DFT results

r2SCAN predicts that YCuSi in No. 189 has an electronic density of states near the Fermi level (within about 0.2 eV) of 0.138 states/eV per atom.

r2SCAN gives Mg2NiCu in No. 123 an electronic density of states near the Fermi level (within about 0.2 eV) of 0.443 states/eV per atom, a mean carrier speed at the Fermi energy of 6.410 10⁵ m/s, an unscreened plasma energy averaged over polarisation directions of 6.864 eV, an intraband plasma frequency ω_p (E ∥ ab) of 6.750 eV, a Drude plasma energy ħω_p along the c axis of 7.086 eV and a direction-averaged ρλ of 8.323 10⁻¹⁶ Ω m².

HSEsol+SOC predicts that BaAuSiGe2 in No. 107 has an electronic density of states near the Fermi level (within about 0.2 eV) of 0.189 states/eV per atom.

HSE06 predicts that NbAl2 in No. 191 has an electronic density of states near the Fermi level (within about 0.2 eV) of 0.499 states/eV per atom and a mean carrier speed at the Fermi energy of 4.599 10⁵ m/s.